monoclinic MgIrZn (#12), neutral antisite iridium on the magnesium sublattice, simulation box of 36 atoms | HSEsol | density of states within about 0.4 eV of the Fermi level 0.387 states/eV per atom
hexagonal Cr4AuGaC2 (#187) | DFT (PBEsol) (remark: doubtful: the cells may be in different spin or electronic states, so their differences needn't come from the stated change) | density of states within about 0.4 eV of the Fermi level 0.977 states/eV per atom
rhombohedral NbWS4 (#160), selenium incorporated on the sulfur sublattice (site 3 of 8), 1 of 24 replaced | rVV10 (remark: doubtful: it relaxed to a cell whose proportions differ from the given one's by over 8%) | density of states within about 0.4 eV of the Fermi level 0.377 states/eV per atom
tetragonal Fe2PtNi2 (#99), aluminum incorporated on the nickel sublattice (site 1 of 4), with 12.5% aluminum | DFT (LDA) | density of states within about 0.4 eV of the Fermi level 1.043 states/eV per atom | spin polarisation near the Fermi level -34.51 % | net spin moment of the cell 25.27 μB | largest spin moment on one atom 2.608 μB
L10 TiIr | HSE12 | density of states within about 0.4 eV of the Fermi level 0.529 states/eV per atom
hexagonal AgIn (#191), lithium incorporated on the silver sublattice, 1 of 18 replaced | DFT (r2SCAN) | density of states within about 0.4 eV of the Fermi level 0.342 states/eV per atom
cubic Sr3AlO (#221), nitrogen incorporated on the oxygen sublattice, 1 of 8 replaced | vdW-DF-cx | density of states within about 0.4 eV of the Fermi level 0.703 states/eV per atom
rhombohedral Mg3Zn8Al (#160) | DFT (PBEsol) (remark: doubtful) | density of states within about 0.4 eV of the Fermi level 0.275 states/eV per atom
monoclinic Zr3V2C5 (#12), neutral carbon vacancy defect (next to 1 V and 5 Zr), simulation box of 30 atoms | DFT (r2SCAN) | density of states within about 0.4 eV of the Fermi level 0.367 states/eV per atom
orthorhombic Hf6Fe5Ni (#71) | DFT (r2SCAN) | density of states within about 0.4 eV of the Fermi level 0.575 states/eV per atom
triclinic Y6SbP2Se3 (#2) | DFT (PBEsol) | density of states within about 0.4 eV of the Fermi level 0.319 states/eV per atom
trigonal Mg3AuAg2 (#164), neutral antisite silver on the gold sublattice, simulation box of 36 atoms | MS-B86bl (remark: doubtful) | density of states within about 0.4 eV of the Fermi level 0.262 states/eV per atom
tetragonal Cu3Al (#139) | DFT (r2SCAN) | density of states within about 0.4 eV of the Fermi level 0.283 states/eV per atom
Pt2Te3 (R-3m), Ni substituting for Pt (next to 6 Te), 1 in 16 | N12 | density of states within about 0.4 eV of the Fermi level 0.401 states/eV per atom
monoclinic TiSnPt2Se8 (#12), neutral tin self-interstitial, simulation box of 24 atoms | DFT (r2SCAN) | density of states within about 0.4 eV of the Fermi level 0.274 states/eV per atom
cubic BaCu3S3 (#223), neutral sulfur self-interstitial, simulation box of 28 atoms | DFT (PBEsol) | density of states within about 0.4 eV of the Fermi level 0.366 states/eV per atom